crystal	case	method	remark	reaction energy from the separated reactants to the adsorbed products [eV]	reaction energy from the separated reactants to the separated products [eV]
amorphous HfO2 with 6.7×10¹⁴ OH/cm²	reaction [C6H6N]* + ZnEt2 → Et* + [C6H6N]ZnEt (ZnEt2 = diethylzinc) at a full inhibitor layer of aniline (bound by aniline + OH* → C6H6N* + H2O; 4.2 per nm²), less one molecule per cell,, 1.19 nm² cell	r²SCAN+rVV10	not checked against measurements; one patch of a glass that a learned potential made	0.21	1.24
SiOCH, modeled as methylated amorphous SiO2 with 2.8 Si-CH3 and 1.4 OH per nm²	reaction O-[C3H9Si]* + Si(OH)(OtBu)3 → O-Si(OtBu)3* + [C3H9Si]OH (Si(OH)(OtBu)3 = tris(tert-butoxy)(hydroxy)silane) at a full inhibitor layer of (dimethylamino)trimethylsilane (bound by SiMe3(NMe2) + H* → SiC3H9* + C2H7N; 0.7 per nm²), 1.45 nm² cell	r²SCAN+rVV10	not checked against measurements; one patch of a glass that a learned potential made; the slab may have a lower form	-0.81	-0.27